First-principles data

According to PET-MAD-S 1.6 (machine-learned potential), CsPbBr2Cl (P4/mmm) (-1% biaxial strain in the (110) plane) (remark: without LO-TO splitting) has a highest-frequency Γ mode without LO–TO splitting of 146 1/cm.